Computed values

At the PBEsol ΔSCF on r²SCAN geometries level, a Ta atom (bonded to 5 N at 1.97 to 2.53 Å; 2.0 Å from the defect's centre; in the electrode's outer plane) at an O vacancy (2.0 Å into the monoclinic HfO2(001) from the electrode's outer plane) in a stack of monoclinic HfO2(001) between TaN(001) electrodes (remark: atoms' shifts narrowly missed their lab check; one small model of the interface; the stack has a lower, rebuilt form; atoms move off their sites) shows a core-level Ta 4f binding-energy shift (relative to the same atom without the defect) of -0.04 eV, an initial-state part of the Ta 4f shift (relative to the same atom without the defect) of -0.03 eV and a final-state (screening) part of the Ta 4f shift (relative to the same atom without the defect) of -0.01 eV.
At the HSE06 ΔSCF on r²SCAN geometries level, a vacancy–tantalum defect pair ($\mathrm{V_{O}}$–$\mathrm{Ta_{Zr}}$) in monoclinic zirconia (charge -3, on the O site with 3 Zr at 2.05 to 2.16 Å, atom: Ta with 4 O at 2.03 to 2.17 Å and 2 Zr at 2.77 to 2.83 Å, part of the defect) (remark: such values missed their lab check, which had only other elements; the frozen core may make Ta's shifts 10 to 20% too large; less sure, as charge may have moved towards the hole) shows a core-level Ta 4f binding-energy shift (relative to Ta on Zr's site at charge +1) of -5.56 eV.
At the HSE06 ΔSCF on r²SCAN geometries level, Al on Zr's site next to Ta on Hf's site in HfZrO4 (Pc) (polar orthorhombic phase, Hf and Zr in alternate (001) planes, charge -2, atom: Ta with 6 O at 1.98 to 2.19 Å and 1 Zr at 2.91 Å, part of the defect) (remark: such values missed their lab check, which had only other elements; the frozen core may make Ta's shifts 10 to 20% too large) shows a core-level Ta 4f binding-energy shift (relative to Ta on Hf's site at charge +1) of -2.89 eV.